DFT results

When the reaction O-SiH3* + Me2NNH2 → O-SiH2(NHNMe2)* + H2 (co-reactant's ligand exchange; following O-H* + SiH3(NiPr2) → O-SiH3* + HNiPr2; the grafted Si is bonded to one O of the surface) on hydroxylated α-cristobalite SiO$_2$(101) (single silanols, 4.9 OH/nm²) (lateral cell size 1.63 nm²) is calculated with transition-state theory on HSE06-D3(BJ)//r²SCAN+rVV10 with a ωB97M-V cluster correction (remark: r2SCAN+rVV10 missed its lab check on barriers), the decadic logarithm of the unimolecular rate constant (s⁻¹) for reaction of the adsorbed complex at 300 °C is -2.4 and the decadic logarithm of the unimolecular rate constant (s⁻¹) for reaction of the adsorbed complex at 400 °C is -0.4.